DFT results

[r2SCAN+U+rVV10] Rb2Mo2O5(C2O4)2·2H2O (space group P21/c): mean atoms-in-molecules (AIM) basin volume for Rb = 24.9 Å³, mean atoms-in-molecules (AIM) basin volume for Mo = 9.2 Å³, mean atoms-in-molecules (AIM) basin volume for H = 1.7 Å³, mean atoms-in-molecules (AIM) basin volume for C = 5.4 Å³, mean atoms-in-molecules (AIM) basin volume for O = 16.9 Å³
[r2SCAN+U] Cu2V2O7 (space group C2/m): mean atoms-in-molecules (AIM) basin volume for Cu = 11.0 Å³, mean atoms-in-molecules (AIM) basin volume for V = 7.4 Å³, mean atoms-in-molecules (AIM) basin volume for O = 15.3 Å³
[DFT (r2SCAN)] monoclinic Li2MnInS4 (space group P2/m): mean atoms-in-molecules (AIM) basin volume for Li = 3.7 Å³, mean atoms-in-molecules (AIM) basin volume for Mn = 10.4 Å³, mean atoms-in-molecules (AIM) basin volume for In = 14.2 Å³, mean atoms-in-molecules (AIM) basin volume for S = 27.2 Å³
[DFT (r2SCAN)] tetragonal Cs2OsF6 (space group I4/mmm): mean atoms-in-molecules (AIM) basin volume for Cs = 34.9 Å³, mean atoms-in-molecules (AIM) basin volume for Os = 11.7 Å³, mean atoms-in-molecules (AIM) basin volume for F = 16.1 Å³
[r2SCAN+rVV10] monoclinic TlRaVS4 (space group P2_1/m): mean atoms-in-molecules (AIM) basin volume for Tl = 31.6 Å³, mean atoms-in-molecules (AIM) basin volume for Ra = 29.9 Å³, mean atoms-in-molecules (AIM) basin volume for V = 9.5 Å³, mean atoms-in-molecules (AIM) basin volume for S = 31.7 Å³
[DFT (r2SCAN)] tetragonal Hf2Fe5SiB2 (space group P4/mbm): mean atoms-in-molecules (AIM) basin volume for Hf = 11.8 Å³, mean atoms-in-molecules (AIM) basin volume for Fe = 11.5 Å³, mean atoms-in-molecules (AIM) basin volume for Si = 13.9 Å³, mean atoms-in-molecules (AIM) basin volume for B = 8.8 Å³
[r2SCAN+rVV10] orthorhombic Nb3WTe6Se2 (space group Imm2): mean atoms-in-molecules (AIM) basin volume for Nb = 15.3 Å³, mean atoms-in-molecules (AIM) basin volume for W = 16.7 Å³, mean atoms-in-molecules (AIM) basin volume for Te = 31.5 Å³, mean atoms-in-molecules (AIM) basin volume for Se = 26.2 Å³
[DFT (r2SCAN)] CdBeSe2 (space group I-42d): mean atoms-in-molecules (AIM) basin volume for Cd = 21.1 Å³, mean atoms-in-molecules (AIM) basin volume for Be = 2.4 Å³, mean atoms-in-molecules (AIM) basin volume for Se = 32.6 Å³
[DFT (r2SCAN)] tetragonal Hf4Ru5In (space group P4/mmm): mean atoms-in-molecules (AIM) basin volume for Hf = 12.7 Å³, mean atoms-in-molecules (AIM) basin volume for Ru = 20.3 Å³, mean atoms-in-molecules (AIM) basin volume for In = 15.7 Å³
[DFT (r2SCAN)] orthorhombic SrNi5P3 (space group Cmcm): mean atoms-in-molecules (AIM) basin volume for Sr = 16.7 Å³, mean atoms-in-molecules (AIM) basin volume for Ni = 11.3 Å³, mean atoms-in-molecules (AIM) basin volume for P = 15.8 Å³
[DFT (r2SCAN)] triclinic VAu3Al (space group P-1): mean atoms-in-molecules (AIM) basin volume for V = 11.3 Å³, mean atoms-in-molecules (AIM) basin volume for Au = 21.3 Å³, mean atoms-in-molecules (AIM) basin volume for Al = 6.2 Å³
[r2SCAN+U] Sr2CeUO6 (space group P21/c): mean atoms-in-molecules (AIM) basin volume for Sr = 17.3 Å³, mean atoms-in-molecules (AIM) basin volume for Ce = 17.9 Å³, mean atoms-in-molecules (AIM) basin volume for U = 15.3 Å³, mean atoms-in-molecules (AIM) basin volume for O = 15.6 Å³